We ran r²SCAN on monoclinic BaMoO3(SeO3) (P21/c) and found that its optical permittivity ε_opt is 3.75, its phonon contribution to the static permittivity is 9.05, its refr. index is 1.94, its optical birefringence is 0.159, its electronic zero-frequency reflectivity R(0) is 0.102 and its electronic polarizability is 15.3 Å³ per formula unit.

We ran r²SCAN+rVV10 on monoclinic ZnGeF4 (C2/c) and found that its heat capacity per unit mass at constant volume and 298 K is 0.618 kJ/(kg K).

When stannite Cu2CdSnS4 is calculated with r²SCAN, the mean force-constant self-term for Cu is 55 N/m, the mean force-constant self-term for Cd is 93 N/m, the mean force-constant self-term for Sn is 206 N/m and the mean force-constant self-term for S is 137 N/m.

When p-type carriers in tetragonal LiErO2 is calculated with r²SCAN+SOC, the Seebeck coefficient (1e+18 cm⁻³ doping, 300 K) is 688 μV/K, the Seebeck coefficient (1e+19 cm⁻³ doping, 300 K) is 491 μV/K, the Seebeck coefficient (1e+20 cm⁻³ doping, 300 K) is 304 μV/K and the Seebeck coefficient (1e+21 cm⁻³ doping, 300 K) is 153 μV/K.

When Rb2ScSi4O10F (I4/m) is calculated with r²SCAN, the heat capacity per unit mass at constant volume and 298 K is 0.604 kJ/(kg K).

When trigonal CoPtIrO6 (P-31c) (temp. 600 K) is calculated with r²SCAN+U, the size of cubic forces relative to harmonic forces in per cent for classical thermal motion is 20, the percentage contribution of four-phonon processes to the scattering of heat-carrying phonons is 10 and the wave-like tunneling share of κ_L in percent is 8.

When electrons in GeO2 (Ama2) is calculated with r²SCAN+SOC, the largest ratio of power factor to scattering time at 300 K is 2.9 ×10¹⁰ W/(m K² s), the largest ratio of power factor to scattering time at 600 K is 8.0 ×10¹⁰ W/(m K² s) and the largest ratio of power factor to scattering time at 900 K is 15 ×10¹⁰ W/(m K² s).

When Ti2S (Pnnm) (at 300 K) is calculated with r²SCAN (remark: metallic, and in good metals electrons carry most of the heat; the lattice part leaves out scattering by electrons, so may be too high), the κ_e at 300 K (Wiedemann–Franz, PBEsol) is 8.7 W m-1 K-1, the lattice component of thermal conductivity (κ_l) is 11 W m-1 K-1, the isotopically pure lattice thermal conductivity is 12 W m-1 K-1, the lattice thermal conductivity of a polycrystal with 100 nm grains is 7.5 W m-1 K-1, the phonon thermal diffusivity is 4.5 mm²/s, the volumetric heat capacity at constant volume is 2.47 MJ/(m³ K) and the heat-capacity-weighted anharmonic linewidth-to-frequency ratio in percent is 0.41.

We ran r²SCAN on Ba2GaTaO6 (Fm-3m) and found that its ΔE_f is -3.01 eV per atom.

We ran r²SCAN+SOC on conduction electrons in tetragonal CaPtSi3 (I4mm) (remark: The undoped crystal's own electrons and holes change the coefficient by 10 μV/K or more up to 10²¹ per cm³ at 300 K, up to 10²¹ at 600 K and up to 10²¹ at 900 K, and the second set's often at heavier doping and lower temperature too. Those values hang on the overlap, and on giving electrons and holes the same relaxation time) and found that its Seebeck coefficient (1e+18 cm⁻³ doping, 900 K) is -4 μV/K, its Seebeck coefficient (1e+19 cm⁻³ doping, 900 K) is -4 μV/K, its Seebeck coefficient (1e+20 cm⁻³ doping, 900 K) is -4 μV/K and its Seebeck coefficient (1e+21 cm⁻³ doping, 900 K) is -4 μV/K.

When p-type carriers in half-Heusler HoPtBi is calculated with r²SCAN+SOC (remark: The undoped crystal's own electrons and holes change the coefficient by 10 μV/K or more up to 10¹⁹ per cm³ at 300 K, up to 10²⁰ at 600 K and up to 10²⁰ at 900 K, and the second set's often at heavier doping and lower temperature too. Those values, of which some even have their sign reversed, hang on the overlap, and on giving electrons and holes the same relaxation time. In the DFT code and without spin-orbit coupling, HSE06 gives these bands no gap), the largest ratio of power factor to scattering time at 300 K is 1.8 ×10¹⁰ W/(m K² s), the largest ratio of power factor to scattering time at 600 K is 6.4 ×10¹⁰ W/(m K² s) and the largest ratio of power factor to scattering time at 900 K is 15 ×10¹⁰ W/(m K² s).

We ran r²SCAN+rVV10 and r²SCAN on orthorhombic Cs3Na2SnP3 (Cmce) and found that its strongest IR peak position is 213 cm^-1, its I_IR of the strongest band is 629 km/mol, its total intensity of the IR-active modes is 2421 km/mol and its highest polar LO phonon frequency is 313 cm^-1.